Calculated properties

ordered Hf0.5Zr0.5O2 (Pc, no. 7), tungsten-vacancy pair (W_Hf–V_Hf), polar orthorhombic phase, Hf and Zr in alternate (001) planes, charge -1, spin 1/2, about C1 symmetry, nucleus: Hf with 7 O at 2.02 to 2.29 Å, 3.26 Å from the atom with the most spin by PBEsol on HSE06 geometries (remark: this charge is never the stable one; the isotropic part lacks core polarization) => isotropic ¹⁷⁷Hf hyperfine coupling a -3.33 MHz, axial ¹⁷⁷Hf hyperfine coupling b (A∥ = a + 2b) -0.15 MHz
the gas-phase oxidative addition Ir(MeCp) + H2S → IrH(MeCp)(SH) by ωB97M-V//ωB97X-D3(BJ) => Eckart tunneling factor at the highest transition state (100 °C, triplet path) 1, Eckart tunneling factor at the highest transition state (200 °C, triplet path) 1, Eckart tunneling factor at the highest transition state (300 °C, triplet path) 1, Eckart tunneling factor at the highest transition state (400 °C, triplet path) 1
MoO2* → MoO* + O* on Mo(110) precovered with 7.1 C/nm², cell cross-section 1.12 nm^2 by rev-vdW-DF2 (remark: this method missed its lab check on clean surfaces' barriers; the surface itself rearranges; the layer rearranges into a higher form than its reference, and a lower one may exist; the layer rearranges into a lower form than its reference; the layer has a lower arrangement that the search missed; the search may have missed a lower arrangement of the layer; may include a further rebuilding of the surface) => reverse activation barrier from the separately adsorbed products 2.25 eV
β-Si3N4(0001) with 6.0 NH2 and 6.0 NH per nm², band of the antisymmetric N-H stretch of weakly hydrogen-bonded NH2 bonded to Hf and Si (the higher in wavenumber of 2 such; one mode per cell) at the reacting site after the step N-HfCl2(NH2)* + NH3 → N-HfCl(NH2)2* + HCl (earlier: HfCl4 binds at N-H and loses Cl as HCl, then NH3 replaces the grafted group's Cl with NH2, releasing HCl), 1.5 nm² cell by r2SCAN+rVV10 (remark: not checked against measurements; the product may have lower forms) => infrared intensity (per cell, field normal to the surface) 6.2 km/mol
bare, unpassivated (001) surface of the C54 polymorph of TiSi2, F atom (bonded to Ti, and to Ti of the surface; one of 2 alike) of intact adsorbed TiF4, θ = 0.64 nm⁻² by r2SCAN ΔSCF on r2SCAN+rVV10 geometries (remark: its lab check passed, but had no case like this; the thin slab distorts; the surface is metastable, as it has a lower form) => core-level F 1s binding energy (from the Fermi level, calibrated to one measured line) 684.80 eV
second transition state in the aqueous cleavage of the Si-O bond of Si(OH)F2-OH by water, 3 further explicit waters, in pure water, associative path; at this point: H transfer by ωB97M-V/SMD//B3LYP-D4 => Si-O Wiberg bond order (bond to the leaving group) 0.69, intrinsic atomic orbital charge on the central Si 1.98 e, intrinsic atomic orbital charge on the leaving O -0.89 e
thermal ALD of RuAl on Al-terminated RuAl(100) from RuCp2, then AlH3(N(CH3)3), doses: 10 Pa for 2 s then 100 Pa for 10 s, with 5 s purges by a mean-field microkinetic model on optB88-vdW//rev-vdW-DF2 (worse than guessing on published processes) (remark: this model missed its lab check; the model has no sink for the precursor's carbon, so any that stays limits growth; the cycles deposit an excess of the co-reactant's metal, with solid Al4C3 favoured; the co-reactant alone keeps depositing its own metal) => net Al growth per cycle (300 °C) 1300 atoms/nm², net Ru growth per cycle (300 °C) 0.11 atoms/nm²
inward phosphorus diffusion at CoSi2(111) (Si-terminated), P coverage 2.0 atoms/nm², from the most stable surface site to the most stable subsurface site up to 2.58 Å deep by r2SCAN+rVV10 on rescaled rev-vdW-DF2 geometries (remark: not checked against measurements; the thin clean slab is slightly more stable with its upper planes slid; the saddle leads to a state with a displaced host atom) => overall barrier (without zero-point energy) 3.56 eV